First-principles data

2H-zinc(II) sulfide; r2SCAN meta-GGA; ε_inf 5.38; ionic contribution to the dielectric constant 3.02; refractive index 2.32; n_max − n_min 0.023; sub-gap reflectivity R 0.158; clamped-ion polarisability 5.55 Å³ per formula unit [measured: ZnS (cubic, F-43m): refractive index = 2.3 (at 1060 nm, 298 K); ZnS (phase not stated): electronic permittivity = 5; ZnS (wurtzite, P63mc): size of the birefringence = 0.02]
monoclinic lanthanum magnesium borate (P2_1/c, #14); r2SCAN meta-GGA; ε_inf 3.08; ionic contribution to the dielectric constant 5.79; refractive index 1.75; n_max − n_min 0.032; sub-gap reflectivity R 0.075; clamped-ion polarisability 15.5 Å³ per formula unit